- Ce3Ru2B2N3 (I4/mmm, No. 139): r2SCAN+rVV10 magnetization M 0.27 μ_B/atom
- Os2ZrAl (Fm-3m), (311) surface: DFT-r2SCAN surface energy 2.48 J m⁻²
- Cl–Si(O)–NH–Si–OH dimer structure at a strain of +1.2%: VASP (PBE, half hole) Si 2p chemical shift for the right-hand atom 1.29 eV
- YCoNi (Imma, No. 74): DFT-r2SCAN magnetization M 0.00 μ_B/atom